Calculations on Nb on C's site in 3C-SiC [F-43m] (charge +1, Nb relaxed off the site) with GGA-PBEsol (remark: from a small supercell, whose images affect the defect strongly) yield a distance r(Nb–Si) to the 3 nearest Si atoms adjacent to Nb or to its site before relaxation of 2.30 Å, a spring constant for stretching between niobium and each of the 3 closest silicon atoms adjacent to it or to its initial position of 16.4 eV/Å², a distance r(Nb–C) to the 3 nearest C atoms adjacent to Nb or to its site before relaxation of 2.34 Å, a spring constant for stretching between niobium and each of the 3 closest carbon atoms adjacent to it or to its initial position of 5.7 eV/Å², a distance r(Nb–Si) to the 4th nearest Si (counting atoms neighbouring Nb or its site before relaxation) of 2.72 Å and a radial force constant for the 4th shortest Nb–Si contact (counting Si atoms neighbouring Nb or its unrelaxed site) of 4.3 eV/Å².